Computed values

Within r²SCAN+D3(BJ), ordered H₂Cd₀.₅Zn₀.₅O₂ (space group P2/m, no. 10) is found to have a volume of 8.8 Å³/atom.
ordered SnS₀.₅Se₁.₅ (space group P2₁/m, no. 11) was studied in r²SCAN+D3(BJ), where its hole mass (harmonic mean over directions) equals 0.449 m_e.